Simulation summary

At the DFT (PBEsol) level, LaPdCuSn₂ (space group P2₁/m) shows an average DOS within approximately ±0.2 eV of the Fermi level of 0.466 states/eV per atom.
According to r2SCAN meta-GGA, the IrGaAl₄(010) surface (space group I4₁/amd) (thickness t = 4.2 Å) has an average DOS within approximately ±0.2 eV of the Fermi level of 0.435 states/eV per atom.